Simulation summary

According to GGA-PBEsol, the monoclinic Ag3Al(001) surface [C2/c] (11.7 Å thick film) has an E_vac − EF of 4.7 eV. At the r²SCAN level, a Se atom occupying a N lattice site (Se_N) in rhombohedral MgCN2 [R-3m] (substituted fraction x = 1/32) shows an a-axis lattice constant of 3.301 Å, a lattice parameter c of 14.26 Å, a mean dopant–nearest-neighbour distance of 1.721 Å and a change in average atomic volume of 3.233 %. At the MACE-MPA-0 (machine-learned potential) level, BaIrGeO6 [P312] (remark: not the ground state) shows an elastic modulus C44 of 30.61 GPa, a Poisson's ratio (Voigt–Reuss–Hill average) of 0.341, a polycrystalline P-wave velocity of 4.600 km s⁻¹, a polycrystalline transverse sound velocity of 2.261 km s⁻¹ and a Debye temperature from elastic wave velocities of 304.7 K. At the GGA-PBEsol level, the trigonal Al2WO6(11-20) surface [P-31m] (7.2 Å thick film) (remark: doubtful: the cell's symmetry or starting geometry may have kept it from a lower structure) shows a conduction band minimum below the vacuum level of 5.2 eV. At the PBEsol+SOC level, the monoclinic CoCu2Al4(010) surface [Cm] (4.1 Å thick film) shows a surface energy γ of 1.7 J/m^2. At the r²SCAN level, monoclinic Sr3RhC3P2N [Pm] shows a theoretical band gap of 0.3 eV. At the BEEF-vdW level, tetragonal NbRu3Co2Al4 [P4mm] shows a DOS within ~0.2 eV of EF of 0.574 states/eV per atom. At the HSE level, hexagonal Y3Sc2Sb3 [P6_3/mcm] shows a K0 of 74 GPa. At the GGA-PBEsol level, monoclinic Y2TaNbO8 [C2] shows an E_form of -3.3 eV per atom. According to r²SCAN, the tetragonal Pt4ZnAl3(100) surface [I4/mmm] (8.0 Å thick film) has an average nearest-neighbor distance ⟨dNN⟩ of 2.566 Å, a height difference between the highest and lowest nuclei in the film of 6.327 Å and a smallest interatomic separation of 2.482 Å. At the LDA level, the cubic SrSnF6(001) surface [Fm-3m] (8.7 Å thick film) shows a conduction band minimum below the vacuum level of 4.2 eV. According to HSE, Ge substituting for Si (next to 6 Sc and 3 Zr) in ScZrSi [P31m] (1 in 18) has a DOS within ~0.4 eV of EF of 0.757 states/eV per atom. According to r²SCAN, a Li atom occupying a Ga lattice site (Li_Ga) in tetragonal ordered Sc3In0.5Ga0.5 [P4/mmm] (substituted fraction x = 1/4) has a substitution energy E_sub of 2.2 eV. According to LDA+SOC, a Te atom occupying a S lattice site (Te_S) in tetragonal GeS2 [P4_2/nmc] (substituted fraction x = 1/16) has a theoretical maximum bandgap in the neighbourhood of the Fermi energy of 0.241 eV and a theoretical highest occupied to lowest unoccupied eigenvalue gap of 0.241 eV. Experimentally, undoped GeS2 (phase not stated) has a band gap of 3.4 eV. At the BEEF-vdW level, tetragonal Ca2Pd4InSb3 [P-4m2] shows a DOS within ~0.4 eV of EF of 0.496 states/eV per atom. At the r2SCAN+D4 level, the monoclinic SrSiAs2O8(100) surface [C2/m] (3.9 Å thick film) shows a surface energy γ of 2.0 J/m^2. According to r2SCAN+SOC, La substituting for Sr in SrPd2Ga5 [Immm] (1 in 4) (remark: doubtful: it includes the strain energy of another functional's geometry) has a substitution energy E_sub of -0.7 eV. According to PET-MAD-S 1.6 (machine-learned potential), monoclinic Zn2SnAs3 [Cc] has an E_form of -0.2 eV per atom. According to r²SCAN, the (110) surface of FePt5 [P4/mmm] (7.7 Å film) (remark: doubtful) has a DOS within ~0.2 eV of EF of 0.974 states/eV per atom. At the HSE level, the orthorhombic VIr5(010) surface [Cmmm] (11.4 Å thick film) shows an E_vac − EF of 5.0 eV. At the HSE level, CrCoP [Pnma] shows a maximum local spin moment of 3.046 Bohr magnetons. At the GAM level, triclinic Y2Sc2Ag3Hg5 [P1] (remark: doubtful: it includes the strain energy of another functional's geometry) shows an excess enthalpy over a mechanical mixture of C2/m YScAg4 and C2/m YScHg4 of 17.36 meV/atom. At the HSE level, the (101) surface of PdAuIn4 [P4/mmm] (7.4 Å film) shows an E_vac − EF of 4.1 eV. At the LDA level, MnNi3 [I4/mmm] (remark: not the ground state; doubtful: it includes the strain energy of another functional's geometry) shows an E_form of 0.0 eV per atom. At the B1WC level, monoclinic In3Al2NP4 [Cm] shows a theoretical maximum bandgap in the neighbourhood of the Fermi energy of 0.475 eV and a theoretical highest occupied to lowest unoccupied eigenvalue gap of 0.475 eV. According to MACE-MPA-0 (machine-learned potential), a neutral P antisite on the Ir site (P_Ir) in cubic IrPTe [P2_13] (vs. pure elements, 24 atoms/cell) has an E_f of 2.3 eV. At the rev-vdW-DF2 level, a Lu atom occupying a Sc lattice site (Lu_Sc) (next to 8 Mg and 6 Sc) in tetragonal CaMg5Sc4 [P4/mmm] (substituted fraction x = 1/16) shows a DOS within ~0.4 eV of EF of 1.016 states/eV per atom. According to r²SCAN, hexagonal ZrTi2N3 [P-62c] has a DOS within ~0.4 eV of EF of 0.387 states/eV per atom, a spin polarization ratio near the Fermi energy of -18.91 %, a maximum local spin moment of 0.633 Bohr magnetons and an excess enthalpy over a mechanical mixture of P-62m TiN and P-62m ZrN of 16.73 meV/atom. At the r²SCAN level, CsRbAg6Te2S2 [Cm] shows a K0 of 13 GPa. According to r²SCAN, a Tl atom occupying an Al lattice site (Tl_Al) in hexagonal TiNi2Al [P6_3/mmc] (substituted fraction x = 1/8) has an a-axis lattice constant of 4.026 Å, a lattice parameter c of 7.582 Å, a mean distance between the dopant and its 6 nearest neighbours of 2.524 Å and a change in average atomic volume of 1.928 %. According to BEEF-vdW, a C atom occupying an O lattice site (C_O) (site 3 of 4) in orthorhombic TaVO5 [Pnma] (substituted fraction x = 1/20) has a total spin moment ms of the cell of 2 Bohr magnetons. According to SevenNet-0 (machine-learned potential), HgZn3STe3 [Amm2] has a lowest zone-center optical phonon frequency (negative if imaginary) of 23.98 1/cm.